Calculated properties

crystal	case	functional	remark	result
slab model of the orthorhombic Pca21 Hf$_{0.5}$Zr$_{0.5}$O$_2$ (011) surface (free-standing, 8 cation layers)	polar axis: c, cation order: alternating Hf/Zr planes, substitution: 2 F for one O, substitutions per face: 1 per 37 Å² cell, face labels: by as-cut polarization	r²SCAN+rVV10	not checked against measurements; the film left that phase as it relaxed, and what it became depends on the search	excess energy per surface area (mean of both faces, relative to the crystal and free HF and H2O at 0 K) 0.687 J/m²; energy relative to the bulk monoclinic (P21/c) phase and free HF and H2O at 0 K 239.6 meV per cation; vacuum level at the polarization's positive face minus that at its negative face -0.05 eV
slab model of the orthorhombic Pca21 HfO$_2$ (101) surface (free-standing, 8 cation layers)	polarization along c, 2 OH⁻ adsorbed on the positive surface and 2 H⁺ on the negative surface per 36 Å² cell	PBEsol on r²SCAN+rVV10 geometries	not checked against measurements; includes the effect of the field from its faces' net charge	excess energy per surface area (mean of both faces, relative to the crystal and free H2O at 0 K) 1.014 J/m²; energy relative to the bulk monoclinic (P21/c) phase and free H2O at 0 K 348.0 meV per cation; energy change from the bare film (per pair of charges put on the faces, taking up H2O, negative if favorable) -2.171 eV
a free-standing (111) film of 5 cation layers cut from polar orthorhombic (Pca21) ZrO2	polar axis c, in-plane lattice relaxed, with areas as cut, bare	LDA on r²SCAN+rVV10 geometries	not checked against measurements; includes the effect of the field from its faces' net charge	excess energy per surface area (mean of both faces, relative to the crystal) 1.452 J/m²; energy relative to the bulk monoclinic (P21/c) phase 454.7 meV per cation